Within transition-state theory on optB88-vdW//r2SCAN+rVV10, the reaction O-H* + MoCl5 → O-MoCl4* + HCl at a full inhibitor layer of butanoic acid (bound by nPrCOOH + OH* → C4H7O2* + H2O; 3.4 per nm²) on amorphous SiO2 with 4.1 OH per nm² (1.45 nm² cell, gas at 10 Pa) (remark: not checked against measurements; an unconfirmed saddle; one patch of a glass that a learned potential made; the separated products may be too high; the slab has a lower form; with estimated vibrations) is found to have a log10 of net reaction events per site per second at 250 °C, disregarding competing reactions of -13.9, a log10 of net reaction events per site per second at 400 °C, disregarding competing reactions of -10.8 and a log10 of net reaction events per site per second at 550 °C, disregarding competing reactions of -8.9.